First-principles data

compound  space group  case  method  remark  result
cubic Si  Fd-3m  cleavage through a sheet of P on Si sites in the (111) plane, phosphorus sheet concentration 1.95/nm², equivalent to 1 in every 4 primitive planar cells, neutral supercell, split at an interlayer distance of 2.36 Å  r2SCAN+rVV10 on r2SCAN geometries  not checked against measurements; may depend on the slab's thickness; less certain, as the guest may lift the face's reconstruction  change in relaxed cleavage energy per phosphorus atom (energy of segregation from the crystal to the cleaved surface, negative means embrittlement) -1.40 eV; relative change in relaxed work of separation with respect to the pure crystal -13.3 %; relaxed W_sep (total for the two surfaces) 2.86 J m⁻²
H2S adsorbed on bare monoclinic ZrO2(001)  -  coverage 0.93 per nm², reacted: split into SH (on Zr) and H (on O), 1 S-H bond opened  ωB97M-V//r2SCAN+rVV10  not checked against measurements; the surface is metastable, as it has a lower form; other products may be lower  energy of reactive adsorption from the gas phase, negative for exothermic adsorption -2.57 eV
reaction CN* → C* + N* on Si-terminated C54-TiSi2(111)  -  -  harmonic transition-state theory on rev-vdW-DF2  this method missed its lab check on barriers; the surface itself rearranges  log10 of the rate constant of the forward reaction in s⁻¹ at 200 °C 2.5; log10 of the rate constant of the forward reaction in s⁻¹ at 300 °C 4.4; log10 of the rate constant of the forward reaction in s⁻¹ at 400 °C 5.7; log10 of the backward rate constant in site⁻¹ s⁻¹ at 300 °C and unit coverages -6.4
cubic Y2O3  Ia-3  Pb on Y's site, on the 8a site with 6 O neighbours at a mean 2.28 Å  hybrid DFT (HSE06)  spin-orbit coupling matters here, and is left out; a charge may not be stable; the carriers may be the host's own; the host's gap may be too narrow; this method missed its lab check  (−1/−2) CTL above the VBM 5.38 eV; (−1/−2) CTL below the CBM 0.27 eV; (−2/−3) CTL above the VBM 5.54 eV; (−2/−3) CTL below the CBM 0.12 eV
5-layer stack of WS2 in AbA CaC AbA BcB CaC stacking  -  stacking sequence read from the bottom up, capital letters denote anions  HSE06 on r2SCAN+rVV10 geometries  not checked against measurements  valence-band maximum (VBM) at Γ vs. vacuum above the slab -5.602 eV; fraction of the VBM state localized on layer 1 from the bottom 2 %; fraction of the VBM state localized on layer 2 from the bottom 13 %; fraction of the VBM state localized on layer 3 from the bottom 32 %; fraction of the VBM state localized on layer 4 from the bottom 39 %; fraction of the VBM state localized on layer 5 from the bottom 13 %
entrance-channel complex of the gas-phase WOF4 + AlCl3 → WOClF3 + AlCl2F exchange reaction  -  S = 0  ωB97X-D3(BJ)  -  Al–F separation for the bond created by the reaction 3.66 Å; Mayer bond order of the new Al–F bond made by the reaction 0.00
F-substituted monolayer MoS2 with 5.7 S atoms per nm² replaced  -  reaction S(surface) + HF(g) + 1/2 H2(g) → F(surface) + H2S(g), surface area of 1.40 nm² per cell  RPBE//r2SCAN+rVV10  not checked against measurements; a rebuilt layer, which a real surface needn't reach  average reaction energy from zero to this coverage 1.51 eV; average reaction energy from 2.9 per nm² to this coverage 1.17 eV
gas-phase reaction Zr(OMe)3(OEt) → Zr(OMe)2(OEt) + OMe  -  -  a collision-limit estimate on r2SCAN-D4//PBE0-D3(BJ)  not checked against measurements  log10 of the upper-bound first-order rate constant (s⁻¹) in the high-pressure limit at 200 °C -29.1; log10 of the upper-bound first-order rate constant (s⁻¹) in the high-pressure limit at 300 °C -20.5; log10 of the upper-bound first-order rate constant (s⁻¹) in the high-pressure limit at 400 °C -14.4
amorphous oxide with a metal composition of In:Ga:Zn = 2:1:1  -  O atom (neighbours Zn at 1.97 Å (which has 4 O), In at 2.02 Å (4 O), In at 2.23 Å (6 O), In at 2.48 Å (6 O); 2.42 Å from the defect) at an O vacancy (charge +1; the missing O was bonded to 2 In and 2 Zn; nearest metals Zn at 1.8 Å, Zn at 1.9 Å, In at 2.0 Å, In at 2.4 Å and Ga at 3.7 Å)  DFT (r2SCAN)  not checked against measurements; a learned potential made the glass; it may ionize in a larger cell; this form is never the stable one in HSE06  ¹⁷O isotropic hfcc -48.3 MHz; smallest-magnitude principal value of the ¹⁷O hyperfine tensor -39.5 MHz; ¹⁷O hyperfine coupling Ayy (intermediate-magnitude principal value) -40.2 MHz; ¹⁷O hyperfine tensor eigenvalue of greatest magnitude -65.3 MHz
amorphous In-Ga-Zn oxide (In:Ga:Zn = 4:1:1)  -  O atom (neighbours In at 2.10 Å (which has 5 O), In at 2.12 Å (5 O), In at 2.12 Å (5 O), In at 2.52 Å (6 O); 2.74 Å from the defect) at an O vacancy (charge +2; the missing O was bonded to 3 In and 1 Zn; nearest metals In at 2.3 Å, In at 2.4 Å, In at 2.4 Å, Zn at 2.7 Å and Ga at 3.6 Å), 1 eV broadening, energy scale calibrated to ZnO's measured peak  LAK with a full core hole on r2SCAN geometries  not checked against measurements; a learned potential made the glass; includes a lasting rearrangement of the glass  O K-edge XANES peak height (absolute cross section, peak 1 of 3) 0.89 Mb; cross section at the 2nd of 3 maxima in the O K-edge NEXAFS 0.59 Mb; O K-edge XAS peak height (absolute cross section, 3rd of 3 peaks) 0.53 Mb
a single Cu adatom on Ru(0001) under 3% of biaxial compression  -  -  r2SCAN+rVV10  not checked against measurements  surface migration energy by the hopping mechanism, easiest direction 0.105 eV
tetragonal P42/nmc ZrO2 with La substituting 12.5% of the cation sites and charge-compensating vacancies on 3.12% of the O sites  -  epitaxially strained to the (001) plane of the polar phase at -2% biaxial strain, in its own lowest-energy orientation, single Zr28La4O62 SQS  r2SCAN+rVV10  the tetragonal cell is distorted, and is tetragonal only on average  cell volume normalised by the number of cation sites 34.25 Å³; σ∥ (mean in-plane stress, tensile positive) -4.9 GPa
gaseous HfMe  -  name: methylhafnium  B2GP-PLYP-D3(BJ)//ωB97X-D3(BJ)  not checked against measurements; more diffuse functions might bind the anion more; the ion is at best metastable  EA_ad 0.03 eV; anion VDE 0.07 eV
SiH2Br adsorbed on Si-terminated TiSi(210) (axes b < c < a)  -  -  rev-vdW-DF2  -  sum of net atomic Bader charges over the adsorbate -0.64 e; change in work function due to adsorption of one adsorbate per 0.97 nm² 0.20 eV; highest harmonic vibrational frequency of the adsorbate 2091 1/cm
4H-SiC  -  complex formed by an O interstitial defect and As incorporated on the Si sublattice, 4H polytype, charge 0, spin 1/2, on the quasi-cubic site of Si, about C1 symmetry, nucleus: O with 1 C at 1.38 Å and 2 Si at 1.63 to 2.06 Å, part of the defect, 1.63 Å from the atom with the most spin  PBEsol on HSE06 geometries  this charge is never the stable one; probably depends on the cell's size  ¹⁷O Fermi contact term -38.3 MHz; b(¹⁷O) in A∥ = a + 2b -0.34 MHz; quadrupolar coupling constant χ of oxygen-17 -8.60 MHz; site spin magnetisation (Voronoi-cell integration) 0.010 electrons
Hf0.5Zr0.5O2:Sr (Pca2₁, 6.25% cation-site substitution, 3.12% of O sites vacant for charge balance)  -  single-domain (111) epitaxial film at -2% in-plane biaxial strain, single Hf15Zr15Sr2O62 SQS, 1 ∥ long axis, 3 ∥ polarization defined relative to the fluorite phase  r2SCAN+rVV10  not checked against measurements  piezoelectric modulus d33,f of a laterally clamped film along the surface normal -6.31 pm/V
clean (110) surface of molybdenum  -  tricarbonyl(trimethylenemethane)ruthenium adsorbed on a full inhibitor layer of butylphosphonic acid (bound by BuPO3H2 → PC4H10O3* + ½ H2; 5.9 per nm²), less one molecule per cell,, A = 1.54 nm² per cell  optB88-vdW//r2SCAN+rVV10  not checked against measurements; the reference layer relaxed to a lower form  adsorption energy of the intact molecule, negative when bound -0.55 eV
bimolecular gas-phase exchange NbF5 + SiH(CH3)3 → NbHF4 + SiF(CH3)3  -  -  ωB97X-D3(BJ)  -  activation entropy ΔS‡ at 298 K and 1 bar for the singlet pathway from isolated reactants -164.5 J/(mol K); change in zero-point energy on going from the free reactants to the singlet transition state 4.3 kJ mol⁻¹
loss of one H atom from adsorbed CH2OH to the Al/Co-terminated CoAl(110) surface, leaving CHOH* and H*  -  -  rev-vdW-DF2  -  C-H bond length in the transition state (breaking bond) 1.61 Å; rigid-slab imaginary frequency at the first-order saddle point, given as a positive number 695 1/cm; net Bader charge of the adsorbate at the transition state -0.74 e; E_ZPE(TS) − E_ZPE(IS) -0.11 eV
In,Ta-codoped polar orthorhombic ZrO2 (Pca2₁) with 6.25% In and 6.25% Ta on the cation sites  -  relaxed lattice parameters and positions (zero stress), one Zr28In2Ta2O64 SQS, no configurational averaging  hybrid DFT (HSE06)  not checked against measurements  ⟨ε∞⟩ 4.69
2H-AlN  -  Si interstitial defect  hybrid DFT (HSE06)  a lower state may be missing; this method missed its lab check  lower end of the stable charge-state range -2 e
V_Al–O_N defect pair at the 180° domain wall on the (11-20) plane of wurtzite AlN  -  migration of an armchair inversion boundary held planar, one defect pair per 107 Å² of wall, overall charge -2, nonpolar parent-cell positions (0.333, 0.667, 0) and (0.333, 0.667, -0.5)  HSE06 on r2SCAN+rVV10 geometries  not checked against measurements  intrinsic domain-wall motion barrier (no defect) for the same wall area 2.017 eV
hexagonal GaN  P63mc  WZ, (0001)[1-100] shear loading, other σij = 0  RPBE  the same calculation in r2SCAN missed its lab check  ideal shear strength (first maximum of the true stress) 18.8 GPa
amorphous oxide with a metal composition of In:Ga:Zn = 10:1:1  -  Ga atom (bonded to 4 O at 1.80 to 1.88 Å) (the lower in coupling of 2 such), undefected host, quenched structure no. 4  r2SCAN with semicore states  such values missed their lab check; a learned potential made the glass  ⁷¹Ga quadrupole coupling C_Q (eQV_zz/h) -14.9 MHz